DFT results

- a Si vacancy near the interface of nitrided SiO2 on Si(110), 2.7 Å into the Si from interface 1, at a site bonded to 4 Si: TASK (remark: one site in one model; a nearby site is lower; a lower state of another sort isn't counted; the defect moves or rebonds away from this site; includes a wider rearrangement of the stack; its rebonding leaves an atom further out short of a bond; the same calculation in HSE06 missed its lab check) disproportionation energy U_eff for 2 D^q → D^(q+1) + D^(q−1), q = -1 -0.16 eV
- Nb on Hf's site near the interface of amorphous HfO2 on amorphous SiO2, 0.2 Å into the amorphous HfO2 from interface 2, at a site bonded to 7 O: DFT-r2SCAN (remark: one site in one model; not converged with the cell's size; the same calculation in HSE06 missed its lab check) disproportionation energy U_eff for 2 D^q → D^(q+1) + D^(q−1), q = 0 0.88 eV, disproportionation energy U_eff for 2 D^q → D^(q+1) + D^(q−1), q = -1 0.43 eV
- N_O in a-InGaZnO4 (cooling rate 270 K/ps), averaged over sites: DFT-HSE06 (remark: a learned potential made the glass; not checked against measurements, and a related check on crystals missed; a single hole may be bound too weakly) U_eff -0.16 eV
- interstitial H near the interface of SiO2 on the polar faces of 4H-SiC (model 3), 4.7 Å into the 4H-SiC from interface 2, the C face, (000-1), of 4H-SiC against SiO2, bonded to 1 C at charge +1, bonded to 3 Si at charge -1: HISS (remark: one site in one model; the same calculation in HSE06 missed its lab check) disproportionation energy U_eff for 2 D^q → D^(q+1) + D^(q−1), q = 0 -1.16 eV
- In vacancy near the heterointerface of In0.5Ga0.5As grown pseudomorphically on InP(001), 8.1 Å from the interface 1 plane, in In0.5Ga0.5As, coordinated to 4 As: DFT-HSE06 (remark: one site in one model; the defect moves or rebonds away from this site; not converged with the cell's size; this method missed its lab check) disproportionation energy U_eff for 2 D^q → D^(q+1) + D^(q−1), q = +2 -0.46 eV, disproportionation energy U_eff for 2 D^q → D^(q+1) + D^(q−1), q = +1 0.98 eV, disproportionation energy U_eff for 2 D^q → D^(q+1) + D^(q−1), q = 0 -0.50 eV
- V_In close to the interface of Al2O3 and In-terminated InP(001), interface 1, upper (001) surface of InP, cation-terminated, adjoining Al2O3: site 1.2 Å within InP, bonded to 2 O + 2 P: DFT-HSE06 (remark: one site in one model; the defect moves or rebonds away from this site; includes a wider rearrangement of the stack; not converged with the cell's size; this method missed its lab check) disproportionation energy U_eff for 2 D^q → D^(q+1) + D^(q−1), q = 0 -0.15 eV
- Al on Hf's site near the interface of amorphous HfO2 on amorphous InGaZn4O7, 1.0 Å into the amorphous HfO2 from interface 1, at a site bonded to 5 O: TASK (remark: one site in one model; involves a charge at which the stack's own anions bond to each other; not converged with the cell's size; the same calculation in HSE06 missed its lab check) disproportionation energy U_eff for 2 D^q → D^(q+1) + D^(q−1), q = 0 -0.54 eV
- O vacancy near the interface of ZrO2/SiO2 on the Si(001) substrate, 0.4 Å inside a-SiO2, from interface 3, the second interface of SiO2 with ZrO2, site with 1 Si + 2 Zr neighbours: HISS (remark: one site in one model; not converged with the cell's size; the same calculation in HSE06 missed its lab check) disproportionation energy U_eff for 2 D^q → D^(q+1) + D^(q−1), q = +1 -1.76 eV
- near-interface Zn_Si in an a-SiO2/a-InGaZnO4 stack, at a depth of 1.0 Å in amorphous SiO2 from interface 1, 4-fold coordinated by O: DFT-r2SCAN (remark: one site in one model; includes a wider rearrangement of the stack; involves a charge at which the stack's own anions bond to each other; not converged with the cell's size; the same calculation in HSE06 missed its lab check) disproportionation energy U_eff for 2 D^q → D^(q+1) + D^(q−1), q = +1 1.04 eV, disproportionation energy U_eff for 2 D^q → D^(q+1) + D^(q−1), q = 0 -0.95 eV
- a Si vacancy near the interface of Si3N4 on Si(001), 1.2 Å into the Si from interface 1, at a site bonded to 2 N + 2 Si: DFT-r2SCAN (remark: one site in one model; the defect moves or rebonds away from this site; includes a wider rearrangement of the stack; its rebonding leaves an atom further out short of a bond; the same calculation in HSE06 missed its lab check) disproportionation energy U_eff for 2 D^q → D^(q+1) + D^(q−1), q = -1 0.63 eV
- O vacancy near the interface of SiO2 on strain-relaxed Si0.25Ge0.75(001), at a depth of 3.1 Å in amorphous SiO2 from interface 1, 2-fold coordinated by Si: HISS (remark: one site in one model; not converged with the cell's size; the same calculation in HSE06 missed its lab check) disproportionation energy U_eff for 2 D^q → D^(q+1) + D^(q−1), q = +1 -1.94 eV
- O vacancy close to the GaN(1-100)/SiO2 interface, at a depth of 5.4 Å in amorphous SiO2 from interface 1, 2-fold coordinated by Si: HISS (remark: one site in one model; the same calculation in HSE06 missed its lab check) disproportionation energy U_eff for 2 D^q → D^(q+1) + D^(q−1), q = +1 -1.50 eV
- oxygen vacancy near the a-La2O3/a-HfO2 interface, 0.5 Å from interface 1 in a-HfO2, coordinated by 2 Hf and 2 La: DFT-r2SCAN (remark: one site in one model; a lower structure may be missing; the same calculation in HSE06 missed its lab check) disproportionation energy U_eff for 2 D^q → D^(q+1) + D^(q−1), q = +1 0.15 eV
- extra O atom at an interstitial site near the amorphous Al2O3/amorphous InGa3Zn2O8 interface, 0.2 Å deep in the amorphous InGa3Zn2O8 measured from interface #1, number of bonds: 1 to O for charge +2 e, 2 to Ga and 2 to Zn for charge -2 e: DFT-HSE06 (remark: one site in one model; includes a wider rearrangement of the stack; the defect moves or rebonds away from this site; this method missed its lab check) disproportionation energy U_eff for 2 D^q → D^(q+1) + D^(q−1), q = +1 0.52 eV
- Ga vacancy (V_Ga) near the heterojunction of pseudomorphic Al0.5Ga0.5N with GaN(0001), interface 1: Ga-polar GaN(0001) against Al0.5Ga0.5N, site 6.2 Å into GaN with 4 N neighbours: TASK (remark: one site in one model; a broken-symmetry spin state; the same calculation in HSE06 missed its lab check) disproportionation energy U_eff for 2 D^q → D^(q+1) + D^(q−1), q = 0 0.80 eV
- V_Ga near the interface of Al2O3 with the (110) face of In0.5Ga0.5As, IF 1, upper (110) In0.5Ga0.5As face against Al2O3, depth 1.0 Å in In0.5Ga0.5As, NN: 3 As, 1 O: HISS (remark: one site in one model; the defect moves or rebonds away from this site; includes a wider rearrangement of the stack; not converged with the cell's size; the same calculation in HSE06 missed its lab check) disproportionation energy U_eff for 2 D^q → D^(q+1) + D^(q−1), q = +2 -0.04 eV, disproportionation energy U_eff for 2 D^q → D^(q+1) + D^(q−1), q = +1 0.68 eV, disproportionation energy U_eff for 2 D^q → D^(q+1) + D^(q−1), q = 0 -0.50 eV
- interstitial O near the interface of amorphous HfO2 on amorphous InGaZnO4, 4.5 Å into the amorphous InGaZnO4 from interface 2, bonded to 2 O at charge +2, bonded to 1 In + 2 Zn at charge -2: TASK (remark: one site in one model; not converged with the cell's size; its depth differs with its charge; the same calculation in HSE06 missed its lab check) disproportionation energy U_eff for 2 D^q → D^(q+1) + D^(q−1), q = 0 0.14 eV
- interstitial O near the Si2N2O/Si(001) interface, interface 2, 0.3 Å deep in Si, 2 bonded Si neighbours when charged 0, 2 when charged -2: HISS (remark: one site in one model; its rebonding leaves an atom further out short of a bond; the defect moves or rebonds away from this site; the same calculation in HSE06 missed its lab check) disproportionation energy U_eff for 2 D^q → D^(q+1) + D^(q−1), q = -1 -2.16 eV
- oxygen interstitial (O_i) in a-In-Ga-Zn-O with In:Ga:Zn = 2:1:2, at a site where it rests at charge 0 as a peroxide ion, with O bonded to Ga at 1.93 Å, In at 2.32 Å, In at 2.50 Å, and O bonded to Ga at 1.99 Å, Zn at 2.05 Å: DFT-r2SCAN (remark: a learned potential made the glass; not checked against measurements, and a related check on crystals missed; a single hole may be bound too weakly; one site in one model; includes a lasting rearrangement of the glass) U_eff -0.15 eV
- interstitial Si near the interface of HfO2/SiO2 on Si(001), 2.6 Å into the amorphous SiO2 from interface 1, the upper (001) face of Si against SiO2, bonded to 2 O at charge +2, bonded to 1 O + 2 Si at charge -2: HISS (remark: one site in one model; includes a wider rearrangement of the stack; the defect moves or rebonds away from this site; not converged with the cell's size; the same calculation in HSE06 missed its lab check) disproportionation energy U_eff for 2 D^q → D^(q+1) + D^(q−1), q = -1 0.51 eV
- an O vacancy near the interface of amorphous SiO2 on β-Ga2O3(-201), 0.4 Å into the amorphous SiO2 from interface 2, at a site bonded to 2 Ga + 1 Si: TASK (remark: one site in one model; the same calculation in HSE06 missed its lab check) disproportionation energy U_eff for 2 D^q → D^(q+1) + D^(q−1), q = +1 0.59 eV
- interstitial oxygen close to the interface of a-HfO2 on 1L WS2, 0.1 Å into the monolayer WS2 from interface 1, bonded to 1 S at charge 0, bonded to 1 H + 1 Hf at charge -2: HSE06+D3(BJ) (remark: one site in one model; the defect moves or rebonds away from this site; this method missed its lab check) disproportionation energy U_eff for 2 D^q → D^(q+1) + D^(q−1), q = -1 -1.64 eV
- near-interface Hf_In in an a-HfO2/a-In2O3 stack, at a depth of 3.0 Å in amorphous In2O3 from interface 1, 6-fold coordinated by O: DFT-HSE06 (remark: one site in one model; includes a wider rearrangement of the stack; involves a charge at which the stack's own anions bond to each other; not converged with the cell's size) disproportionation energy U_eff for 2 D^q → D^(q+1) + D^(q−1), q = +2 -1.12 eV
- V_O defect in the vicinity of the interface between Al2O3 and the As-terminated (001) surface of GaAs, 4.0 Å inside the amorphous Al2O3 layer from interface 1, the top As-terminated (001) GaAs face, 3 Al neighbours bonded: DFT-HSE06 (remark: one site in one model; not converged with the cell's size; a lower structure may be missing; this method missed its lab check) disproportionation energy U_eff for 2 D^q → D^(q+1) + D^(q−1), q = +1 -0.97 eV
- extra O atom at an interstitial site near the amorphous HfO2/amorphous InGa3Zn2O8 interface, d = 0.1 Å from interface 2 (a-HfO2 side), Hf_1O_2 neighbour shell at q = +2, Hf_2In_1 at q = -2: DFT-HSE06 (remark: one site in one model; this method missed its lab check) disproportionation energy U_eff for 2 D^q → D^(q+1) + D^(q−1), q = +1 0.07 eV, disproportionation energy U_eff for 2 D^q → D^(q+1) + D^(q−1), q = 0 1.59 eV
- interstitial O near the interface of amorphous La2O3 on amorphous SiO2, 2.0 Å into the amorphous SiO2 from interface 1, bonded to 1 La + 1 O + 1 Si at charge 0, bonded to 2 Si at charge -2: TASK (remark: one site in one model; includes a wider rearrangement of the stack; the defect moves or rebonds away from this site; not converged with the cell's size; its depth differs with its charge; the same calculation in HSE06 missed its lab check) disproportionation energy U_eff for 2 D^q → D^(q+1) + D^(q−1), q = -1 -2.16 eV
- interstitial hydrogen close to the interface of a-Al2O3 on 1L WSe2, 0.4 Å on the monolayer WSe2 side of interface 2, bonded to 1 oxygen at charge +1 but to 1 aluminum at charge -1: TASK (remark: one site in one model; includes a wider rearrangement of the stack; not converged with the cell's size; its depth differs with its charge; the same calculation in HSE06 missed its lab check) disproportionation energy U_eff for 2 D^q → D^(q+1) + D^(q−1), q = 0 -1.91 eV
- a W vacancy near the interface of amorphous HfO2 on monolayer WSe2, 3.2 Å into the monolayer WSe2 from interface 2, at a site bonded to 6 Se: r2SCAN+rVV10 (remark: one site in one model; the carrier is trapped on other atoms nearby; not converged with the cell's size; a broken-symmetry spin state; the same calculation in HSE06 missed its lab check) disproportionation energy U_eff for 2 D^q → D^(q+1) + D^(q−1), q = -2 0.33 eV, disproportionation energy U_eff for 2 D^q → D^(q+1) + D^(q−1), q = -3 0.25 eV
- near-interface Cu_In in an a-HfO2/a-In3GaZn2O8 stack, at a depth of 0.6 Å in amorphous In3GaZn2O8 from interface 2, 6-fold coordinated by O: DFT-r2SCAN (remark: one site in one model; a lower electronic state wasn't relaxed; not converged with the cell's size) disproportionation energy U_eff for 2 D^q → D^(q+1) + D^(q−1), q = -1 1.51 eV
- C_i near the Al2O3/4H-SiC(0001) interface, depth 5.4 Å into 4H-SiC measured from interface 2, the (000-1) C face of 4H-SiC facing Al2O3, 1 C and 2 Si bonding partners at charge +2, 4 Si at charge -2: DFT-HSE06 (remark: one site in one model; the defect moves or rebonds away from this site; its depth differs with its charge; this method missed its lab check) disproportionation energy U_eff for 2 D^q → D^(q+1) + D^(q−1), q = -1 0.03 eV
- vacant O site near the interface of SiO2 on the (001) surface of Si0.5Ge0.5 strained to Si, at a depth of 0.4 Å in amorphous SiO2 from interface 1, 2-fold coordinated by Si: TASK (remark: one site in one model; the same calculation in HSE06 missed its lab check) disproportionation energy U_eff for 2 D^q → D^(q+1) + D^(q−1), q = +1 -3.30 eV
- N_O near the Al2O3/Al0.25Ga0.75N(0001) interface, amorphous Al2O3 side of interface 1, 1.0 Å in, Al0.25Ga0.75N Ga face (0001), bonded to 2 Al + 1 Ga: TASK (remark: one site in one model; not converged with the cell's size; the same calculation in HSE06 missed its lab check) disproportionation energy U_eff for 2 D^q → D^(q+1) + D^(q−1), q = 0 1.96 eV